Cu2Au3Ge (P4/mmm)
functional: DFT (r2SCAN)
ratio of absorption cross-section to particle volume for a small sphere suspended in water at wavelengths of 400 to 700 nm: 18 μm²/μm³
ratio of absorption cross-section to particle volume for a small sphere suspended in water at wavelengths of 700 to 1350 nm: 2.4 μm²/μm³

K3Pu3SnSe8 (R-3m)
functional: r2SCAN+rVV10
atomic volume: 31.1 Å3/atom

Y3MgCu2AgIn2 (Amm2)
functional: DFT (r2SCAN)
electron occupation of the 5s subshell per indium atom: 1.2
occupied In 5s band center relative to the Fermi level: -5.87 eV
electron occupation of the 5p subshell per indium atom: 2.7
occupied In 5p band center relative to the Fermi level: -2.30 eV

Ta3CS3 (P2_1/m)
functional: DFT (r2SCAN)
resistivity × MFP, worst axis: 110 ×10⁻¹⁶ Ω m²